Ba2LaRuO6 (space group R-3)
functional: r²SCAN
electron density of states mass: 1.8 m_e
effective density of conduction states at 300 K: 6.1e+19 per cm³
distance to the next conduction band of its spin: 0.39 eV
hole mass: 3.2 m_e
hole density of states mass: 4.1 m_e
effective density of valence states at 300 K: 2.1e+20 per cm³

C40 VGe$_{2}$
functional: r²SCAN
absorption of a small sphere in water (400 to 700 nm): 8.7 μm²/μm³
absorption of a small sphere in water (700 to 1350 nm): 2.7 μm²/μm³